Calculated properties

Neutral indium on the arsenic site in trigonal In3AsSb2 [P3m1, trigonal] (24 atoms per supercell, pure elements as reference) was studied in PBEsol, where its formation energy equals 1.5 eV. Within PBEsol, niobium incorporated on the tungsten sublattice in a sheet of WTe2 (1 of 12 replaced) is found to have a work function of 4.9 eV.